Simulation summary

Q: What does HSE06 give for the chlorine-nitrogen pair (ClC–NC) in 4H-silicon carbide (4H polytype, charge +1, spin 1/2, on the hexagonal site of C and the hexagonal site of C, about C1 symmetry, nucleus: Si with 3 C at 1.83 Å, 1 Cl at 2.43 Å and 2 Si at 2.64 Å, with the most spin) (remark: the isotropic part lacks core polarization)?
A: The ²⁹Si A-tensor principal component of least magnitude is -48.8 MHz, the ²⁹Si principal hyperfine coupling constant (intermediate in magnitude) is -48.8 MHz and the silicon-29 hyperfine interaction along the principal axis of strongest coupling is -181 MHz.